Calculated properties

HISS run on Ga dangling bond with three N back-bonds and added NH2 near the SiO2 interface on the polar faces of Al0.25Ga0.75N, 0.6 Å into the Al0.25Ga0.75N from interface 1, the metal face, (0001), of Al0.25Ga0.75N against SiO2 (remark: one site in one model; the site was built around H, so may be tight; a lower structure may be missing; the passivant also bonds to other atoms; its depth differs with its charge; not checked against measurements) finished: binding energy (positive if bound) relative to a free NH2 radical (charge 0 before and after) = 4.07 eV, binding energy (positive if bound) relative to a free NH2 radical (Fermi level at the VBM of Al0.25Ga0.75N) = 2.49 eV, binding energy (positive if bound) relative to a free NH2 radical (Fermi level at mid-gap of Al0.25Ga0.75N) = 2.80 eV, binding energy (positive if bound) relative to a free NH2 radical (Fermi level at the CBM of Al0.25Ga0.75N) = 3.72 eV